DFT results

DFT (r2SCAN) run on SbY5Zn2 (I4/mcm) finished: g(EF) = 0.62 per eV per atom
DFT (r2SCAN) run on La2Au4ZnSi3 (P-4m2) finished: g(EF) = 0.36 per eV per atom
DFT (r2SCAN) run on Cu3PdSn4Sr2 (P-4m2) finished: g(EF) = 0.42 per eV per atom
DFT (r2SCAN) run on MnPd3 (I4/mmm) finished: g(EF) = 0.65 per eV per atom
DFT (r2SCAN) run on Ge3Y4 (I-43d) finished: g(EF) = 0.055 per eV per atom
DFT (r2SCAN) run on NiAu2 (I4/mmm) finished: g(EF) = 0.51 per eV per atom
DFT (r2SCAN) run on Ge5InLa12 (Immm) finished: g(EF) = 0.83 per eV per atom
DFT (r2SCAN) run on Mg6Pd5Zn (Immm) finished: g(EF) = 0.32 per eV per atom